transition-state theory on ωB97M-V//r2SCAN+rVV10 predicts that HfI4 adsorbed on a full inhibitor layer of bis(dimethylamino)dimethylsilane (bound by SiMe2(NMe2)2 + H* → SiC4H12N* + C2H7N; 1.7 per nm²), less one molecule per cell, on a-HfO2 (6.7 OH/nm²) (1.19 nm² supercell) (remark: not checked against measurements; one patch of a glass that a learned potential made; with estimated vibrations) has a common logarithm of k_des in s⁻¹ for the molecularly adsorbed species leaving intact at 150 °C of 0.0, a common logarithm of k_des in s⁻¹ for the molecularly adsorbed species leaving intact at 250 °C of 3.6 and a common logarithm of k_des in s⁻¹ for the molecularly adsorbed species leaving intact at 350 °C of 6.0.
transition-state theory on ωB97M-V//r2SCAN+rVV10 predicts that (tert-butylimido)tris(dimethylamido)tantalum adsorbed on a full inhibitor layer of (dimethylamino)trimethylsilane (bound by SiMe3(NMe2) + H* → SiC3H9* + C2H7N; 2.8 per nm²), less one molecule per cell, on a-SiO2 (4.1 OH/nm²) (1.45 nm² supercell) (remark: not checked against measurements; one patch of a glass that a learned potential made; the slab has a lower form; with estimated vibrations) has a common logarithm of k_des in s⁻¹ for the molecularly adsorbed species leaving intact at 150 °C of 10.7 and a common logarithm of k_des in s⁻¹ for the molecularly adsorbed species leaving intact at 250 °C of 12.5.
transition-state theory on r2SCAN+rVV10 predicts that bis(ethylcyclopentadienyl)ruthenium adsorbed on a full inhibitor layer of octylphosphonic acid (bound by OctPO3H2 → PC8H18O3* + ½ H2; 5.0 per nm²), less one molecule per cell, on bare TiN(100) (1.78 nm² cell) (remark: not checked against measurements; its electronic state is in doubt; with estimated vibrations) has a common logarithm of k_des in s⁻¹ for the molecularly adsorbed species leaving intact at 150 °C of 12.5.
transition-state theory on optB88-vdW//r2SCAN+rVV10 predicts that dicarbonyl(methylcyclopentadienyl)(nitrosyl)molybdenum adsorbed on a full inhibitor layer of butanethiol (bound by BuSH → C4H9S* + ½ H2; 6.1 per nm²) on bare W(110) (1.48 nm² cell) (remark: not checked against measurements; with estimated vibrations) has a common logarithm of k_des in s⁻¹ for the molecularly adsorbed species leaving intact at 150 °C of 12.3.
transition-state theory on HSE06-D3(BJ)//r2SCAN+rVV10 predicts that MoCl5 adsorbed on a full inhibitor layer of (dimethylamino)trimethylsilane (bound by SiMe3(NMe2) + H* → SiC3H9* + C2H7N; 2.3 per nm²) on rutile SnO2(110) with 4.7 nm⁻² terminal OH and 4.7 nm⁻² bridging OH (1.29 nm² supercell) (remark: not checked against measurements; sensitive to the slab's thickness; with estimated vibrations) has a common logarithm of k_des in s⁻¹ for the molecularly adsorbed species leaving intact at 250 °C of 12.9.
transition-state theory on r2SCAN+rVV10 gives H2 adsorbed on a full inhibitor layer of HCOOH (bound by HCOOH → CHO2* + ½ H2; 7.2 per nm²) on clean Mo(110) (1.54 nm² supercell) (remark: this method missed its lab check on layers' densities and losses) a common logarithm of k_des in s⁻¹ for the molecularly adsorbed species leaving intact at 350 °C of 13.1 and a common logarithm of k_des in s⁻¹ for the molecularly adsorbed species leaving intact at 450 °C of 13.0.
transition-state theory on r2SCAN+rVV10 predicts that bis(ethylcyclopentadienyl)ruthenium adsorbed on a full inhibitor layer of butylphosphonic acid (bound by BuPO3H2 → PC4H10O3* + ½ H2; 5.4 per nm²), less one molecule per cell, on clean Co(0001) (1.47 nm² supercell) (remark: not checked against measurements; with estimated vibrations) has a common logarithm of k_des in s⁻¹ for the molecularly adsorbed species leaving intact at 150 °C of 12.4.
transition-state theory on rev-vdW-DF2//r2SCAN+rVV10 predicts that (cyclopentadienyl)tris(dimethylamido)hafnium adsorbed on a full inhibitor layer of octylphosphonic acid (bound by OctPO3H2 → PC8H18O3* + ½ H2; 5.7 per nm²), less one molecule per cell, on bare Ru(0001) (1.57 nm² cell) (remark: not checked against measurements; the reference layer relaxed to a lower form; with estimated vibrations) has a common logarithm of k_des in s⁻¹ for the molecularly adsorbed species leaving intact at 150 °C of 12.6.
transition-state theory on rev-vdW-DF2//r2SCAN+rVV10 predicts that H2 adsorbed on AlN(0001), with NH2 on three in four of the top Al atoms and NH3 on the rest, carrying the product of N-H* + Ru(dmpd)2 → N-Ru(dmpd)* + Hdmpd (1.00 nm² cell) (remark: not checked against measurements; the polar slab has an unscreened field; the precursor's own reaction is doubtful; the reference surface relaxed to a lower form) has a common logarithm of k_des in s⁻¹ for the molecularly adsorbed species leaving intact at 150 °C of 11.9, a common logarithm of k_des in s⁻¹ for the molecularly adsorbed species leaving intact at 250 °C of 11.9, a common logarithm of k_des in s⁻¹ for the molecularly adsorbed species leaving intact at 350 °C of 11.8 and a common logarithm of k_des in s⁻¹ for the molecularly adsorbed species leaving intact at 450 °C of 11.8.
transition-state theory on optB88-vdW//r2SCAN+rVV10 predicts that H2O adsorbed on a full inhibitor layer of thiophene (bound by thiophene → C4H3S* + ½ H2; 4.7 per nm²) on clean Cu(111) (1.48 nm² supercell) (remark: r2SCAN+rVV10 missed its lab check on layers' densities and losses; includes a rearrangement of the surface; the reference surface relaxed to a lower form) has a common logarithm of k_des in s⁻¹ for the molecularly adsorbed species leaving intact at 150 °C of 12.9.
transition-state theory on HSE06-D3(BJ)//r2SCAN+rVV10 gives H2 adsorbed on amorphous Al2O3 with 7.2 OH per nm² after the reaction O-H* + Mo(PhEt)2 → O-Mo(PhEt)(PhEt·H)* (2.22 nm² supercell) (remark: not checked against measurements; one patch of a glass that a learned potential made; the slab has a lower form) a common logarithm of k_des in s⁻¹ for the molecularly adsorbed species leaving intact at 150 °C of 12.5, a common logarithm of k_des in s⁻¹ for the molecularly adsorbed species leaving intact at 250 °C of 12.5, a common logarithm of k_des in s⁻¹ for the molecularly adsorbed species leaving intact at 350 °C of 12.5 and a common logarithm of k_des in s⁻¹ for the molecularly adsorbed species leaving intact at 450 °C of 12.5.
transition-state theory on HSE06-D3(BJ)//r2SCAN+rVV10 gives Mo(CO)6 adsorbed on Si(100)(2×1) saturated with one NH2/H pair per dimer (all NH2 on one side of the row) (1.18 nm² supercell) (remark: not checked against measurements) a common logarithm of k_des in s⁻¹ for the molecularly adsorbed species leaving intact at 150 °C of 11.1, a common logarithm of k_des in s⁻¹ for the molecularly adsorbed species leaving intact at 250 °C of 12.3 and a common logarithm of k_des in s⁻¹ for the molecularly adsorbed species leaving intact at 350 °C of 13.0.